We ran GGA-PBE on a (110)-oriented MnCo3 surface in Pmmm (6.1 Å film) and found that its DOS spin polarization near EF is -37.59 % and its largest on-site spin moment is 3.635 Bohr magnetons.
We ran rev-vdW-DF2 on Fe substituting for W in ZrWS3Se in P3m1 (1 in 4) and found that its DOS spin polarization near EF is 21.70 %, its total spin magnetic moment of the cell is 1.78 Bohr magnetons and its largest on-site spin moment is 1.641 Bohr magnetons.
When a (100)-oriented RuCoAl surface in I4mm (5.7 Å film) is calculated with GGA-PBEsol, the DOS spin polarization near EF is -15.29 % and the largest on-site spin moment is 1.116 Bohr magnetons.
When a cobalt-on-osmium substitution (CoOs) in ZrOs in Pm-3m (12.5% Co) is calculated with GGA-PBE, the DOS spin polarization near EF is 22.27 %, the total spin magnetic moment of the cell is 1.029 Bohr magnetons and the largest on-site spin moment is 1.157 Bohr magnetons.
When a carbon-on-boron substitution (CB) in Fe2AlB2 in Cmmm (25% C) is calculated with GGA-PBEsol, the DOS spin polarization near EF is -29.99 %, the total spin magnetic moment of the cell is 5.259 Bohr magnetons and the largest on-site spin moment is 1.350 Bohr magnetons.
We ran LDA on a chromium-on-manganese substitution (CrMn) in MnS2 in Fd-3m (25% Cr) (remark: doubtful: the average over energy may be far from the value at the Fermi level itself, and can even change the other way) and found that its DOS spin polarization near EF is 14.72 %.
We ran r²SCAN on a (100)-oriented LiLaVO4 surface in P4/nmm (3.8 Å film) (remark: doubtful: differences from other cells or methods may come from unequal k-meshes, smearings or other settings) and found that its DOS spin polarization near EF is 100 %.
When NiCu in C2/m is calculated with GGA-PBEsol (remark: doubtful), the DOS spin polarization near EF is -40.90 %.
We ran GGA-PBEsol on a neutral nickel-site vacancy (VNi) in MnFeNi in P3m1 (27-atom cell) (remark: doubtful) and found that its DOS spin polarization near EF is 0.27 %, its total spin magnetic moment of the cell is 1.58 Bohr magnetons and its largest on-site spin moment is 0.805 Bohr magnetons.
When a (11-20)-oriented NiFe surface in P-6m2 (7.4 Å film) is calculated with GGA-PBE (remark: doubtful), the DOS spin polarization near EF is -70.86 %.
When a (10-10)-oriented HfFeGe surface in P-62m (11.2 Å film) is calculated with r²SCAN (remark: doubtful), the DOS spin polarization near EF is -33.61 %.
We ran LDA on Cr3Fe2 in C2/m and found that its DOS spin polarization near EF is 14.08 % and its largest on-site spin moment is 1.445 Bohr magnetons.
We ran GGA-PBEsol on a thin (0001)-oriented layer of CrSn2 (about 7 Å thick, with Mo for the outermost Cr) (remark: doubtful) and found that its DOS spin polarization near EF is -12.79 %.
We ran GGA-PBE on a (001) film of In (about 7 Å thick, with Fe for the outermost In) and found that its DOS spin polarization near EF is -33.85 % and its largest on-site spin moment is 2.737 Bohr magnetons.
When a (110)-oriented MnPd2Li surface in Fm-3m (8.5 Å film) is calculated with PW91, the DOS spin polarization near EF is -22.95 % and the largest on-site spin moment is 3.976 Bohr magnetons.
We ran GGA-PBE on CrFeS2 in P-3m1 (remark: doubtful: the average over energy may be far from the value at the Fermi level itself, and can even change the other way) and found that its DOS spin polarization near EF is -67.81 %.
When a (110)-oriented L10 FePt surface (11.4 Å film) is calculated with LDA (remark: doubtful), the DOS spin polarization near EF is -39.27 %.
When a (11-20)-oriented CoCu surface in P-6m2 (6.1 Å film) is calculated with GGA-PBEsol (remark: doubtful), the DOS spin polarization near EF is -73.31 %.
We ran GGA-PBE on a manganese-on-iron substitution (MnFe) in FePt2Ni in P4/mmm (25% Mn) and found that its DOS spin polarization near EF is -33.84 %.
When a (001)-oriented B20 MnGe surface (9.4 Å film) is calculated with GGA-PBEsol, the DOS spin polarization near EF is 5.42 % and the largest on-site spin moment is 2.811 Bohr magnetons.
We ran GGA-PBEsol on a (100)-oriented CoFe surface in Cmmm (4.2 Å film) (remark: doubtful) and found that its DOS spin polarization near EF is -77.55 %.
When a (001)-oriented MoCrSi2 surface in P21 (9.4 Å film) is calculated with GGA-PBEsol, the DOS spin polarization near EF is 22.70 %.
We ran GGA-PBEsol on a (0001)-oriented Co3Ru surface in P63/mmc (6.0 Å film) and found that its DOS spin polarization near EF is 20.87 % and its largest on-site spin moment is 1.275 Bohr magnetons.
We ran PBE+D3(BJ) on a two-dimensional (2D) nanosheet of CrCo3O8 in R-3m (1 layer) (remark: doubtful: differences from other cells or methods may come from unequal k-meshes, smearings or other settings) and found that its DOS spin polarization near EF is -28.75 %.